BEEF-vdW predicts that ordered HfSe1.75S0.25 (Cm) has an electron effective mass of 0.57 m0.

PBEsol predicts that NaTlInNbTe4 (I222) (remark: doubtful) has an electron effective mass of 0.55 m0.

LDA predicts that Cd3Mg2SeTe4 (R3m) has an electron effective mass of 0.11 m0.

TM predicts that CsZnP (P63/mmc) has an electron effective mass of 0.35 m0.

HLE16 gives ordered Mg0.5Cd0.25Zn0.25S (Amm2) an electron effective mass of 0.33 m0.

rev-vdW-DF2 gives In2Ga4Te3SSe2 (Cm) an electron effective mass of 0.24 m0.

r²SCAN predicts that PbSnSSe (P21/m) (remark: doubtful) has an electron effective mass of 0.16 m0.

LDA predicts that Bi3Tl3Se2STe3 (Cm) (remark: doubtful: the gap is so narrow that the bands may be inverted) has an electron effective mass of 0.18 m0.

MVS predicts that ordered AlAs0.5Sb0.5 (R3m) has an electron effective mass of 0.33 m0.

r2SCAN+rVV10 predicts that PbB2O3F2 (P31m) has an electron effective mass of 0.97 m0.

r2SCAN+D3(BJ) gives Ca2PbBr6 (C2/m) (remark: doubtful) an electron effective mass of 0.87 m0.

r2SCAN+SOC gives AuSiAs (R3m) an electron effective mass of 0.17 m0.

HSE06 gives BaLi2SiTe3Se (Cm) an electron effective mass of 0.35 m0.

PBEsol gives Cs2HgGeSe4 (I-42m) an electron effective mass of 0.47 m0.

r²SCAN gives NaBaSF (P4/nmm) an electron effective mass of 0.41 m0.

r²SCAN predicts that BaMgCO3F2 (P63/m) has an electron effective mass of 1.39 m0.